First-principles data

According to r²SCAN+rVV10, a (010)-oriented surface of Bi₂O₄Zn [C2/m, no. 12] (t_film = 3.4 Å) has a VBM depth below vacuum of 5.8 eV. According to SOGGA, the (100) surface of Sr2CuGe2O7 [P-421m] (8.3 Å film) has a VBM depth below vacuum of 4.2 eV. At the HSEsol level, the (100) surface of KLiZnTe2 [I-4m2] (8.7 Å film) shows a VBM depth below vacuum of 5.1 eV. At the r2SCAN level, a (11-20)-oriented surface of ordered Mg₀.₅Hg₀.₅Te [P3m1, no. 156] (t_film = 4.6 Å) shows a VBM depth below vacuum of 5.8 eV. According to r2SCAN, a (100)-oriented surface of CuOSSc [P4/nmm, no. 129] (t_film = 12.6 Å) has a VBM depth below vacuum of 4.4 eV. At the r²SCAN+SOC level, a (11-20)-oriented surface of AgLaPb [P6₃mc, no. 186] (t_film = 7.3 Å) shows a VBM depth below vacuum of 3.8 eV. According to TM, the (10-11) surface of Sc6TeO12 [R-3] (11.8 Å film) has a VBM depth below vacuum of 6.2 eV. According to r2SCAN, a (001)-oriented surface of rutile O₂V (t_film = 4.2 Å) has a VBM depth below vacuum of 5.3 eV. According to HSE06, a (110)-oriented surface of Cd₂Se₃Zn [Cmc2₁, no. 36] (t_film = 4.1 Å) has a VBM depth below vacuum of 6.5 eV. According to HSE06, a (110)-oriented surface of CaI₄Li₂ [C2/m, no. 12] (t_film = 4.3 Å) has a VBM depth below vacuum of 7.1 eV. At the N12-SX level, a (010)-oriented surface of CaK₂S₄Sn₂ [C2/m, no. 12] (t_film = 4.0 Å) shows a VBM depth below vacuum of 4.9 eV. According to HISS, a (010)-oriented surface of BiCsRbTl [Imm2, no. 44] (t_film = 15.7 Å) has a VBM depth below vacuum of 2.4 eV. According to HSE06, the (10-11) surface of Ca3N2 [P-3m1] (17.8 Å film) has a VBM depth below vacuum of 2.8 eV. According to r²SCAN+SOC, a (101)-oriented surface of As₂CaY₂ [P4/mbm, no. 127] (t_film = 10.5 Å) has a VBM depth below vacuum of 3.1 eV. According to r2SCAN, a (010)-oriented surface of BiCdClS₂ [C2/m, no. 12] (t_film = 7.9 Å) has a VBM depth below vacuum of 6.4 eV. According to HLE17, a (10-11)-oriented surface of Br₃InSn [R-3, no. 148] (t_film = 12.8 Å) has a VBM depth below vacuum of 6.7 eV.